ordered Si₀.₅Ge₀.₅ in R3̄m, -1.5% isotropic strain within the (0001) plane by DFT (PBEsol) → calculated minimum direct energy gap 0.590 eV
MgZnSe2 in R3m by DSH → calculated minimum direct energy gap 3.342 eV
ordered In₀.₂₅Ga₀.₇₅As in P4̄m2 by HSE12s → calculated minimum direct energy gap 1.069 eV; vs expt.: In0.25Ga0.75As (alloy, F-43m): band gap = 1.18 eV (film, strained on GaAs, optical measurement)
Be3ZnSeTe3 in Pm by DFT (PBEsol) → calculated minimum direct energy gap 1.428 eV